wurtzite aluminum nitride, B_Al–H_i, charge 0, spin 1/2, about Cs symmetry, nucleus: N with 1 B at 1.60 Å and 3 Al at 1.92 to 1.93 Å, 1.6 Å from the atom with the most spin, mean of 2 alike; PBEsol on HSE06 geometries (remark: this charge is never the stable one); isotropic ¹⁴N hyperfine coupling a: 7.80 MHz; axial ¹⁴N hyperfine coupling b (A∥ = a + 2b): 2.32 MHz; quadrupole coupling eQVzz/h of ¹⁴N: 1.45 MHz; net spin on the atom (in its Voronoi cell): 0.050 electrons